{"formula": "wurtzite GaN", "sg": "P63mc", "case": "(B_Ga + Fe_Ga) complex, charge -1, spin 2, about C1 symmetry, nucleus: Ga with 4 N at 1.91 to 1.97 Å, 3.23 Å from the atom with the most spin, mean of 2 alike", "xc": "PBEsol on HSE06 geometries", "remark": "the isotropic part lacks core polarization", "A_iso(⁶⁹Ga) [MHz]": 10.8, "b(⁶⁹Ga) (axial hf term, A∥ = a + 2b) [MHz]": 0.82}
{"formula": "beta-Ga2O3", "case": "(C_O + Li_i) complex, charge 0, spin 1/2, on the O site with 4 Ga at a mean 2.01 Å, about C1 symmetry, nucleus: Ga with 3 O at 1.82 to 1.94 Å, 1 C at 1.92 Å and 1 Li at 2.33 Å, 1.92 Å from the atom with the most spin", "xc": "PBEsol on HSE06 geometries", "remark": "this charge is never the stable one; the isotropic part lacks core polarization", "A_iso(⁶⁹Ga) [MHz]": -124, "b(⁶⁹Ga) (axial hf term, A∥ = a + 2b) [MHz]": 3.92}